First-principles data

OsRe₃Ta₃Lu (10-11) [R-3m]
functional: DFT-r2SCAN
surface energy γ: 3.0 J/m^2

Sc₄HfSiO₂₀As₄ (100) [Imma]
functional: DFT-r2SCAN
surface energy γ: 0.7 J/m^2

Al₂CuCsSe₄ (100) [Ima2]
functional: DFT-r2SCAN
surface energy γ: 0.2 J/m^2

TmRh2Ge2 [I4/mmm], (001) surface, another cut
functional: DFT-r2SCAN
surface energy γ: 1.3 J/m^2

Sr4GeS2 [I41/amd], (211) surface
functional: DFT-r2SCAN
surface energy γ: 0.7 J/m^2

β-SeO₂ (210)
functional: r2SCAN+rVV10
remark: perhaps lowered by a distortion
surface energy γ: 0.4 J/m^2

ReCuO₄ (116) [I4₁/a]
functional: r2SCAN+U+rVV10
surface energy γ: 0.3 J/m^2

NaSrCaSiO4F [P21/c], (001) surface
functional: DFT-r2SCAN
surface energy γ: 0.8 J/m^2

BeHgTe₂ (105) [I-42d]
functional: r2SCAN+rVV10
remark: may be polar
surface energy γ: 0.5 J/m^2

Ta₄CN₃ (11-2) [C2]
functional: DFT-r2SCAN
surface energy γ: 3.1 J/m^2

CsLaIr4Si4 [P4/nmm], (001) surface
functional: DFT-r2SCAN
surface energy γ: 0.3 J/m^2

Ca₂Sr₃Ba₃Na₂B₆N₁₂ (01-1) [P-1]
functional: DFT-r2SCAN
surface energy γ: 0.8 J/m^2

MnC₂H₃PO₆·2H₂O (021) [P2₁/c]
functional: r2SCAN+U+rVV10
surface energy γ: 0.5 J/m^2

SnSc₂S₄ (100) [Pnma]
functional: DFT-r2SCAN
surface energy γ: 0.3 J/m^2

In₃Tl₂LiF₁₂ (012) [P2₁/c]
functional: r2SCAN+rVV10
remark: perhaps lowered by a distortion
surface energy γ: 0.5 J/m^2

Rb3GdSc2O6 [C2/m], (001) surface
functional: DFT-r2SCAN
surface energy γ: 0.5 J/m^2

Fe5Co4Si [Cmmm], (100) surface
functional: DFT-r2SCAN
surface energy γ: 2.5 J/m^2

TcNbTe (311) [F-43m]
functional: DFT-r2SCAN
remark: may be polar
surface energy γ: 1.7 J/m^2

CoNi7Si8 [P-1], (1-11) surface, no spin
functional: DFT-r2SCAN
surface energy γ: 1.9 J/m^2

Cd₂AgTlSe₄ (103) [I-42m]
functional: DFT-r2SCAN
surface energy γ: 0.4 J/m^2

Sn₇Ga₁₆NiO₄₀ (021) [Pmm2], spin-restricted
functional: DFT-r2SCAN
remark: may be polar
surface energy γ: 1.1 J/m^2

V₁₇ZrB₃₆ (0001) [P6/mmm]
functional: DFT-r2SCAN
surface energy γ: 3.3 J/m^2

ZrGeSi (118) [I4₁/amd]
functional: DFT-r2SCAN
surface energy γ: 1.5 J/m^2

Ta₄N₃ (01-12) [R-3m]
functional: DFT-r2SCAN
surface energy γ: 2.9 J/m^2

AlFeCo₂ (100) [P4/mmm]
functional: DFT-r2SCAN
surface energy γ: 2.5 J/m^2

GaSiAs (100) [Cmc2₁]
functional: r2SCAN+rVV10
surface energy γ: 0.7 J/m^2

Pd₁₂Ta (100) [Im-3]
functional: DFT-r2SCAN
surface energy γ: 1.7 J/m^2

Cu₂AgO₄ (11-1) [P2₁/c]
functional: DFT-r2SCAN
surface energy γ: 0.9 J/m^2

Nb₂HgBa₃O₉ (11-22) [P-3m1]
functional: DFT-r2SCAN
surface energy γ: 0.9 J/m^2

CdPbBr₄ (001) [I4₁/a]
functional: r2SCAN+rVV10
surface energy γ: 0.3 J/m^2

Pd₉Ni₃Hf₄ (20-21) [P-6m2], spin-restricted
functional: DFT-r2SCAN
surface energy γ: 2.1 J/m^2

Al₆Ca₂O₁₁ (100) [C2/m]
functional: DFT-r2SCAN
surface energy γ: 1.3 J/m^2